First-principles data

orthorhombic In3AsSSe2 (No. 31), (100) surface, 8.2 Å film by DFT (PBEsol) -> computed band gap 1.1 eV
orthorhombic Zn2Ba (No. 74), (110) surface, 8.4 Å film by HISS -> computed band gap 0.0 eV
orthorhombic LiNaH2Se2 (No. 34) by B3PW91 -> computed band gap 4.2 eV
tetragonal Y3CBi (No. 127), (100) surface, 10.3 Å film by HSE06 hybrid DFT -> computed band gap 0.0 eV
ScHfCu (I4mm), (110) surface, 6.7 Å film by r2SCAN meta-GGA -> computed band gap 0.0 eV
Hf2NbTe6 (C2/m) by DFT-LDA -> computed band gap 0.0 eV
Sn2InNi2, thin film exposing the (100) face, about 9 Å thick ({100} on the underlying tetragonal axes), with Bi for the outermost Sn by HISS+SOC -> computed band gap 0.0 eV
Y3PdAl3Si2 (P-62m), (10-10) surface, 17.8 Å film by HSE06 hybrid DFT -> computed band gap 0.0 eV